BaTe₃ (P-42₁m, #113), temperature: 300 by r2SCAN+rVV10 -> phonon thermal conductivity κph in the direction where it is highest, from the Boltzmann equation with r2SCAN at 300 K 0.96 W/(m·K), r2SCAN-BTE orientationally averaged lattice thermal conductivity at 300 K in the isotopically pure limit 0.84 W/(m·K), 4-phonon to total scattering rate ratio for heat-carrying modes (phonon BTE, r2SCAN, 300 K) 9.4 %, cutoff MFP giving half of the total lattice thermal conductivity at 300 K by the BTE with the r2SCAN meta-GGA 8.1 nm, κL along a at 300 K (BTE, r2SCAN) 0.77 W/(m·K), component of the lattice thermal conductivity tensor along b at 300 K (DFT-r2SCAN, BTE) 0.77 W/(m·K)
Y₇O₆F₉ (P2/c, #13) by r2SCAN -> calculated E_gap 5.5 eV
Zn₂TeSe (I-42d, #122) by HSE06+D3 -> volume 25 Å^3/atom
CaGeO₃ (Imma, #74) by r2SCAN -> calculated E_gap 2.6 eV
BiCuTeSe (R3m, #160) by r2SCAN -> formation enthalpy -0.2 eV/atom
Ba₈Bi₃C₆H₆Te₃I₄F₁₅ (P3, #143) by rev-vdW-DF2 -> volume 21 Å^3/atom
CoNb2O6 (P42/mnm) by r2SCAN+U -> highest magnetic moment on any atom 2.62 μB, μ0M 0.00 T, energy of the lowest non-ferromagnetic order relative to the ferromagnetic state -3 meV per magnetic atom
Ba₉Cd₄Sb₈Te (Pbam, #55) by HSE06 -> calculated minimum direct band gap 0.50 eV
CaGa₂O₄ (10-2) (P2₁/c, #14) by r2SCAN -> surface energy σ 1.2 J/m²
TiBi (P4/nmm) by r2SCAN+D4 -> crystallographic density Dx 8.68 g cm⁻³, E_hull (compound itself excluded from the hull) 33 meV/atom, DOS at the Fermi level 0.67 per eV per atom
Cs₂Se₂S (Pmc2₁, #26) by r2SCAN -> compression modulus 13 GPa
CoPd2Be15 (P3m1) by r2SCAN -> calculated E_gap 0.0 eV
WO₃ (P31m, #157) by r2SCAN -> calculated E_gap 2.8 eV; vs experimental value: WO3 (P21/c): band gap 2.6 eV (bulk)
BaCu₁₄O₈ (Pban, #50) by r2SCAN+U -> modulus of rigidity (G) 8 GPa, modulus of elasticity 23 GPa
(NO2)W2F13 (P-1), (102) surface by r2SCAN+rVV10 (remark: may be polar) -> surface energy σ 0.2 J/m²
CuCd3AlTe5 (P1) by HSE06 with spin-orbit coupling -> difference between the direct and fundamental band gaps (HSE06+SOC) 0.00 eV, SOC-induced band gap narrowing (HSE06) 0.25 eV
NaBi2CuTe4 (R3m) by r2SCANh -> calculated minimum direct band gap 1.13 eV, crystallographic density Dx 6.73 g cm⁻³, E_hull (compound itself excluded from the hull) 34 meV/atom
RbKZrTe₃ (C2/m, #12) by r2SCAN+rVV10 -> formation enthalpy -1.2 eV/atom
MgNi₂O₃ (Immm, #71) by r2SCAN+U -> highest magnetic moment on any atom 1.67 μB, μ0M 0.00 T, energy of the lowest non-ferromagnetic order relative to the ferromagnetic state -79 meV per magnetic atom
brannerite CdV₂O₆ by r2SCAN+U -> modulus of rigidity (G) 46 GPa, modulus of elasticity 116 GPa
AgGa₃Sb₂Te₂ (P-4m2, #115) by r2SCAN+rVV10 -> volume 29 Å^3/atom
LiCuSi (Pnma, #62) by r2SCAN -> volume 14 Å^3/atom
BiIn₃Te₄ (001) (I4/mmm, #139) by r2SCAN+rVV10 -> surface energy σ 0.4 J/m²
Sc₂TeS₂ (Immm, #71), temperature: 300 by r2SCAN+rVV10 -> phonon thermal conductivity κph in the direction where it is highest, from the Boltzmann equation with r2SCAN at 300 K 7.95 W/(m·K), r2SCAN-BTE orientationally averaged lattice thermal conductivity at 300 K in the isotopically pure limit 6.66 W/(m·K), 4-phonon to total scattering rate ratio for heat-carrying modes (phonon BTE, r2SCAN, 300 K) 17.7 %, cutoff MFP giving half of the total lattice thermal conductivity at 300 K by the BTE with the r2SCAN meta-GGA 24.2 nm, κL along a at 300 K (BTE, r2SCAN) 7.21 W/(m·K), component of the lattice thermal conductivity tensor along b at 300 K (DFT-r2SCAN, BTE) 7.95 W/(m·K)
TmCoC₂ (Amm2, #38) by r2SCAN, Reuss's bound at 300 K -> bulk modulus in the Reuss approximation at T = 300 K from the r2SCAN meta-GGA 171.1 GPa
ScW₂B₆ (R-3m, #166) by r2SCAN -> crystallographic density Dx 9.80 g cm⁻³, E_hull (compound itself excluded from the hull) 108 meV/atom, E_coh per atom 6.85 eV/atom, DOS at the Fermi level 0.28 per eV per atom
aeschynite-type CaNb₂O₆ by HSE06 -> calculated minimum direct band gap 4.66 eV, calculated energy gap including spin-orbit interaction 4.65 eV
Na₃CaFe₂(PO₄)₃ (C2/c, #15) by r2SCAN+U -> modulus of rigidity (G) 36 GPa, modulus of elasticity 94 GPa
LiCdTiNbO₆ (Pc, #7) by HSE06 -> static εr 105
cubic BaZrO3 (Pm-3m) by r2SCAN+rVV10 -> formation enthalpy -3.7 eV/atom; vs experimental value: formation enthalpy -1779.4 kJ/mol
Mo₃C₂ (C2/m, #12) by isotropic Eliashberg theory in r2SCAN -> superconducting Tc within the isotropic approximation to Eliashberg theory 20.7 K; vs experimental value: Mo3C2 (hexagonal, P63/mmc): superconducting temperature 8 K
Pb₄MgS₅ (R-3m, #166) by r2SCAN+rVV10 -> static εr 89